First-principles data

With r²SCAN, we obtain for Cu4 Hg1 (I4/m, no. 87) (under uniaxial strain of -1% in the [110] direction) a lattice constant c of 3.715 Å, a density of 11.36 g/cm³, a mean distance to the nearest neighbour of 2.553 Å, a shortest distance from Cu to its first shell of neighbours of 2.521 Å, a longest distance from Cu to its first shell of neighbours of 2.767 Å and a mean transverse strain of 0.442 %.
Calculations on Zr8Pt2AgAu (I4/mmm) (-0.8% biaxial strain in the (100) plane) with r²SCAN yield a lattice constant c of 22.03 Å, a density of 9.635 g/cm³, a mean distance to the nearest neighbour of 2.919 Å, a shortest distance from Au to its first shell of neighbours of 2.974 Å, a longest distance from Au to its first shell of neighbours of 3.339 Å and a strain normal to the (100) plane of 0.877 %.
Calculations on Ge1 In1 S3 (C2/m, no. 12) (-2% (001) biaxial strain) with r2SCAN+D3(BJ) (remark: doubtful: two programs disagree under rVV10) yield a lattice constant c of 10.38 Å, a shortest distance from S to its first shell of neighbours of 2.211 Å and a strain normal to the (001) plane of 2.683 %.
Calculations on B4N2PAs (R3m) (+2.4% uniaxial strain along [11-20]) with r²SCAN yield a lattice constant c of 28.96 Å, a density of 3.923 g/cm³, a mean distance to the nearest neighbour of 1.700 Å, a shortest distance from As to its first shell of neighbours of 1.906 Å, a longest distance from As to its first shell of neighbours of 2.052 Å and a mean transverse strain of -0.458 %.
With PBEsol, we obtain for O3 Pb2 (R-3, no. 148) (remark: doubtful) a lattice constant c of 17.43 Å.
Calculations on La6 Mo1 O12 (R-3, no. 148) (+1.5% (10-10) biaxial strain) with r²SCAN yield a lattice constant c of 10.09 Å, a density of 6.029 g/cm³, a mean distance to the nearest neighbour of 2.195 Å, a shortest distance from La to its first shell of neighbours of 2.320 Å, a longest distance from La to its first shell of neighbours of 2.852 Å and a strain normal to the (10-10) plane of -1.379 %.
With HSE06+D3, we obtain for O4 Os1 (I-42m, no. 121) (at p = 6 GPa) (remark: doubtful: two programs disagree under rVV10) a lattice constant c of 7.730 Å, a mean distance to the nearest neighbour of 1.697 Å and a mean distance from the Os site to its 4 nearest neighbours of 1.697 Å.
Calculations on Mo1 N2 Zn1 (P6₃/mmc, no. 194) (+1.5% (10-10) biaxial strain) with HSE06 yield a lattice constant c of 10.85 Å, a density of 7.968 g/cm³, a mean distance to the nearest neighbour of 2.113 Å, a shortest distance from Zn to its first shell of neighbours of 2.173 Å, a longest distance from Zn to its first shell of neighbours of 2.217 Å and a strain normal to the (10-10) plane of -0.869 %.
Calculations on BiGa3S2Te4 (R3m) with r2SCAN+D3(BJ) (remark: doubtful: two programs disagree under rVV10) yield a lattice constant c of 58.15 Å.
Calculations on Al5 Co1 Y1 (P4/mmm, no. 123) (under uniaxial strain of +1% in the [100] direction) with r²SCAN yield a lattice constant c of 6.818 Å, a density of 3.906 g/cm³, a mean distance to the nearest neighbour of 2.603 Å, a shortest distance from Al to its first shell of neighbours of 2.448 Å, a longest distance from Al to its first shell of neighbours of 2.999 Å and a mean transverse strain of -0.158 %.
With r²SCAN, we obtain for Na3 Se4 Ta1 (I-42m, no. 121) (remark: doubtful: two programs disagree under PBEsol) a lattice constant c of 12.31 Å.
With r²SCAN, we obtain for Ta2GaC MAX phase (P63/mmc) (+1.2% uniaxial strain along [1-100]) a lattice constant c of 13.48 Å, a density of 12.94 g/cm³, a mean distance to the nearest neighbour of 2.333 Å, a shortest distance from Ta to its first shell of neighbours of 2.177 Å, a longest distance from Ta to its first shell of neighbours of 2.188 Å and a mean transverse strain of -0.337 %. Measurements on unstrained Ta2GaC (MAX phase, P63/mmc) find a = 3.1, c = 13.57 Å. Measurements on unstrained Ta2GaC (P63/mmc) find a density of 13.05 g/cm³ (theoretical density from lattice parameters).
Calculations on TiAu2 (I4/mmm) (-2.4% biaxial strain in the (100) plane) with r²SCAN yield a lattice constant c of 8.382 Å, a density of 14.59 g/cm³, a mean distance to the nearest neighbour of 2.784 Å, a shortest distance from Au to its first shell of neighbours of 2.774 Å, a longest distance from Au to its first shell of neighbours of 2.832 Å and a strain normal to the (100) plane of 4.312 %. Measurements on unstrained TiAu2 (C11b, I4/mmm) find a = 3.419, c = 8.514 Å.
Calculations on Ag1 La1 Te1 (P4/nmm, no. 129) (under uniaxial strain of -1.5% in the [100] direction) with r²SCAN yield a lattice constant c of 8.996 Å, a density of 6.996 g/cm³, a mean distance to the nearest neighbour of 3.206 Å, a shortest distance from La to its first shell of neighbours of 3.238 Å, a longest distance from La to its first shell of neighbours of 3.352 Å and a mean transverse strain of 0.578 %.
Calculations on In3 Mg1 (Fmmm, no. 69) with r²SCAN yield a lattice constant c of 9.435 Å, a density of 6.292 g/cm³ and a mean distance from In to its 12 nearest neighbours of 3.254 Å.
Calculations on Lu2 Ni3 Ru1 (R-3m, no. 166) (-1.2% (10-10) biaxial strain) with r²SCAN yield a lattice constant c of 12.53 Å, a density of 11.71 g/cm³, a mean distance to the nearest neighbour of 2.618 Å, a shortest distance from Ru to its first shell of neighbours of 2.530 Å, a longest distance from Ru to its first shell of neighbours of 2.535 Å and a strain normal to the (10-10) plane of 1.264 %.